Formula & Case & Theory & Remark & Result \\
\hline
non-crystalline In-Zn oxide of metal composition In:Zn = 5:1 & O atom (bonded to 3 In and 1 Zn; 3.10 Å from the defect) at interstitial H (charge -1; as a hydroxyl; nearest metals Zn at 2.6 Å, In at 2.6 Å, In at 2.7 Å, In at 2.8 Å and In at 2.8 Å) & LAK on r²SCAN geometries & such values missed their lab check; a learned potential made the glass; it may ionize in a larger cell; metals trap two of the electrons, and in HSE06 such forms are almost never as stable as charge +1; includes a lasting rearrangement of the glass & electric quadrupole coupling constant C_Q of the O-17 nucleus 2.58 MHz \\
(111)-oriented rock-salt MgO/CaO superlattice & alternating 3 and 1 cation layers, zero-stress cell, space group R$\bar{3}$m, pseudocubic axes a ≤ b ≤ c, single domain, 0 K, constant strain & r²SCAN+rVV10 with PBEsol's Born charges and ε∞ & not checked against measurements; r2SCAN+rVV10 misses the rise in permittivity seen in real (Be,Mg)O films & directionally averaged static relative permittivity ε$_{r}$ 11.3; static permittivity ε$_{⊥}$ perpendicular to the layers 11.3; static κ along the a axis 11.3; static dielectric constant along b 11.3; c-axis static κ 11.3 \\
an α-In2Se3-type monolayer of Al2O3 & relaxed from a polar start, fourfold metal below and sixfold above & LDA & not checked against measurements; another form is lower than the polar one & calculated band gap 2.5 eV \\
amorphous InGaZnO4 & O atom (bonded to 2 In and 1 Zn; 3.61 Å from the defect) at an O vacancy (charge +2; the missing O was bonded to 2 Ga and 1 Zn; nearest metals Zn at 2.1 Å, Ga at 2.4 Å, Zn at 2.9 Å, Ga at 2.9 Å and In at 3.1 Å) & r²SCAN & such values missed their lab check; a learned potential made the glass & electric quadrupole coupling constant C_Q of the O-17 nucleus 3.89 MHz; EFG asymmetry parameter η 0.55 \\
distorted, bare (100) slab of cubic TaN & surface N atom (bonded to 5 Ta, and to Mg of the adsorbate; 0.5 Å below the adsorbate-free surface's top heavy atom) beside intact adsorbed MgCp2, coverage = 0.65/nm2 & r²SCAN+rVV10 & the thin slab distorts; the surface is metastable, as it has a lower form; partly dissociated, with a bond stretched by over 18% & shortest N–Ta bond length 2.24 angstrom; longest N-Ta bond distance 2.37 angstrom; surface–adsorbate N–Mg bond length 2.08 angstrom \\
reaction Sc(Me-amd)3(g) + 3 SiH2I2(g) → ScSi(s) + 2 SiHI3(g) + 4 C2H2(g) + 4 HCN(g) + 19/2 H2(g) + N2(g) & Me-amd: N,N'-dimethylacetamidinate & ωB97M(2) with measured sublimation enthalpies and rev-vdW-DF2's formation energy of the solid & the same calculation in ωB97M-V missed its lab check & heat of reaction at 298 K (ΔH) 17.20 eV \\
wurtzite GaN & P-Ca pair (P$_{N}$–Ca$_{Ga}$), total magnetization (μB): 0 for q = +3, 1 for q = +2, metastable minimum for q = +3 & HSE06 & it has rearranged away from the named sites; one charge is never the lowest (negative U); the same atoms are lower as another defect; such values missed their lab check & photoluminescence linewidth at 0 K for recombination of a conduction-band electron with the defect in charge state +3 0.39 eV \\
a-MgAl$_{2}$O$_{4}$ & one H2O molecule, TS geometry at one supercell's bottleneck, centred 1.65 Å from the nearest atom of the empty host, with a closest H–O contact of 1.27 Å & r²SCAN+rVV10 & a learned potential made the glass; bonds of the glass change; for the intact gas, which may also react with the glass; the gas reacts beyond the saddle & molecular Bader charge -0.18 e; largest bond distance within the molecule 1.094 angstrom; maximum displacement d$_{max}$ of any glass atom 1.19 angstrom; E$_{strain}$ (glass) 2.04 eV; ΔE$_{strain}$ remaining in the host after gas removal 0.23 eV \\
near-interface Si dangling bond backed by three O, SiO$_{2}$ on Si$_{0.5}$Ge$_{0.5}$(001) strained to Si & 3.6 Å into the amorphous SiO2 from interface 2, total charge 0, reaction: Si-H + HF → Si-F + H2 & HISS & one path at one site in one model; not checked against measurements & energy of the transition state relative to the final state 2.84 eV \\
TiO$_{2}$ (anatase) with mixed substitutional and interstitial B doping (3 in place of Ti and 1 interstitial per 12 f.u.) & most stable configuration found, fully relaxed cell & HSE06 on r²SCAN+rVV10 geometries & the same calculation in r2SCAN+rVV10 missed its lab check; the rutile cell is partly reconstructed; the rutile cell can't hold a distortion that may lower it; these methods wrongly put other TiO2 phases below rutile & relative phase energy E − E(rutile) -41.8 meV per formula unit \\
the gas-phase oxidative addition Ir(CH2CHCH2)(CO)2 + CH4 → IrH(CH2CHCH2)(CH3)(CO)2 & - & ωB97X-D3(BJ) & - & entropy of reaction at 298 K and 1 bar -147.0 J/(mol K); reaction zero-point energy change ΔE$_{ZPE}$ 6.1 kJ/mol \\
non-crystalline In–Ga–Zn oxide with [In]:[Ga]:[Zn] = 5:1:3 & Zn atom (neighbours O at 1.90, 1.97 and 1.99 Å; H at 1.66 Å; nearest metal Zn at 2.63 Å; 1.66 Å from the defect) at an O vacancy holding one H (charge +1; as H on metal; the missing O was bonded to 2 In and 2 Zn; nearest metals Zn at 1.8 Å, In at 2.2 Å, In at 2.2 Å, Zn at 2.9 Å and Zn at 3.5 Å) & LAK on r²SCAN geometries & such values missed their lab check; a learned potential made the glass & QCC C_Q for Zn-67 -16.7 MHz; EFG asymmetry parameter η 0.24 \\